1. Bi₄Pt₂Li in R3̄m: r²SCAN+D4 shear modulus 19 GPa, Young's modulus 51 GPa
2. Ti5Co6Cu in Immm: DFT-r2SCAN shear modulus 87 GPa, Young's modulus 221 GPa
3. HfIrCu in Imma: DFT-r2SCAN shear modulus 95 GPa, Young's modulus 249 GPa
4. SnPd₈ in I4/mmm: DFT-r2SCAN shear modulus 43 GPa, Young's modulus 119 GPa
5. Ti₆O₇ in P1̄: DFT-r2SCAN shear modulus 112 GPa, Young's modulus 286 GPa
6. Ni₃ZrAs₂ in C2/m: r²SCAN+rVV10 shear modulus 62 GPa, Young's modulus 167 GPa
7. Ta₂CuTe₄ in P2₁/m: DFT-PBEsol shear modulus 39 GPa, Young's modulus 99 GPa
8. pyrite-type magnesium ditelluride: DFT-r2SCAN shear modulus 25 GPa, Young's modulus 63 GPa